We ran DFT-r2SCAN on sillenite Bi12GeO20 and found that its vibrational free energy at 50 K is 50 meV per atom, its vibrational free energy at 100 K is 46 meV per atom, its vibrational free energy at 200 K is 29 meV per atom, its vibrational free energy at 298 K is 4 meV per atom, its vibrational free energy at 600 K is -112 meV per atom and its vibrational free energy at 1000 K is -323 meV per atom.
When BaNi2Al9 [P6/mmm] is calculated with DFT-r2SCAN, the average on-site force constant of Ba is 56 N/m, the average on-site force constant of Ni is 175 N/m and the average on-site force constant of Al is 108 N/m.
We ran DFT-r2SCAN on the Mn-Co-Rh-Ga compound MnCoRhGa [F-43m, #216] and found that its root-mean-square displacement of Mn along one axis at 0 K is 0.040 Å, its root-mean-square displacement of Co along one axis at 0 K is 0.041 Å, its root-mean-square displacement of Rh along one axis at 0 K is 0.034 Å and its root-mean-square displacement of Ga along one axis at 0 K is 0.039 Å.
We ran PBEsol + spin-orbit coupling on the Mg-Pt-Ag compound Mg2PtAg [Fm-3m, #225] and found that its superconducting transition temperature for μ* = 0.10 is 0.00 K and its superconducting transition temperature for μ* = 0.16 is 0.00 K.